Simulation summary

DFT (r2SCAN) gives a substitutional In impurity at the Y site (17-fold site) in tetragonal YSi$_{3}$ in I4/mmm (1/8 substitution) (remark: doubtful) a substitutional energy of 3.3 eV. DFT-PBEsol predicts that the point defect Va_Br^0 (3-fold site) in As1 Br2 I1 Zn3 in Pm, no. 6 (28-atom supercell, referenced to the pure elements) has an energy of formation of 3.7 eV. optPBE-vdW predicts that a neutral O vacancy (3-fold site) in NiSeO3 in Pnma (40-atom cell) (remark: not the ground state; doubtful: the moment doesn't fit the electron count, so bands are partly filled on this k-mesh) has a total magnetization of the cell of 15.76 μB and a largest local spin magnetic moment μ$_{spin}$ of 1.589 μB. DFT (r2SCAN) gives the (010) surface of LaNi2Zn5 in Immm (3.6 Å film) a N(E) within ~0.2 eV of E$_{F}$ of 0.322 states/eV per atom. DFT (r2SCAN) gives a neutral Zr vacancy (13-fold site) in Zr6RhAs2 in P31m (27-atom cell) an average outward movement of the atoms coordinating the defect site of -0.008 angstrom and a max. displacement of host atoms of 0.207 angstrom. DFT-PBEsol gives a neutral Mg-on-Sn antisite defect in hexagonal MgLaSn in P6$_{3}$/mmc (supercell of 36 atoms) a N(E) within ~0.4 eV of E$_{F}$ of 0.563 states/eV per atom. hybrid DFT (HSE06) predicts that a substitutional Co impurity at the Ga site in rhombohedral InGaZnO$_{4}$ in R3m (1/4 substitution) has a theoretical widest band gap in the vicinity of the Fermi level of 2.394 eV, a theoretical energy separation between the highest filled and lowest empty states of 2.394 eV, a total magnetization of the cell of 2 μB and a largest local spin magnetic moment μ$_{spin}$ of 1.904 μB. Experimentally, undoped InGaZnO4 (R-3m) has a band gap of 3.5 eV (single crystal). SevenNet-0 (machine-learned potential) predicts that rhombohedral Pd$_{3}$AuBi$_{6}$Sb$_{2}$ in R$\bar{3}$ has an average volume per atom of 26 Å^3/atom. r2SCAN+rVV10 gives a substitutional Pb impurity at the Sn site in orthorhombic TiCoSn in Pnma (1/8 substitution) a N(E) within ~0.4 eV of E$_{F}$ of 0.531 states/eV per atom. hybrid DFT (HSE06) predicts that the (11$\bar{2}$0) face of rhombohedral CuGePS in R3m (7.5-Å-thick slab) has a CBM depth below vacuum of 4.5 eV. DFT (r2SCAN) gives cubic ScAgZnAl in F$\bar{4}$3m an a-axis length of 6.468 angstrom. DFT (r2SCAN) predicts that a film, in (110) orientation, of Fe$_{4}$IrAl$_{5}$ (t ≈ 8 Å, outermost Al atoms replaced with In) has a N(E) within ~0.2 eV of E$_{F}$ of 0.478 states/eV per atom, a spin polarisation near the Fermi level of -25.22 % and a largest local spin magnetic moment μ$_{spin}$ of 2.749 μB. DFT-PBEsol gives triclinic MoWRh$_{4}$ in P$\bar{1}$ a bulk modulus K of 310 GPa. hybrid DFT (HSE06) gives trigonal CuPd$_{6}$AuSn$_{4}$ in P$\bar{3}$m1 a N(E) within ~0.4 eV of E$_{F}$ of 0.259 states/eV per atom. hybrid DFT (HSE06) gives P substituting for O (site 8 of 8) in HfNbTi2O8 in Pmm2 (1 in 16) a substitutional energy of 5.5 eV. DFT (LDA) gives a substitutional Sc impurity at the Pb site in trigonal Pb$_{3}$Ga$_{3}$Ge$_{2}$SbO$_{14}$ in P321 (1/6 substitution) (remark: doubtful: it includes the strain energy of another functional's geometry) a substitutional energy of -3.7 eV.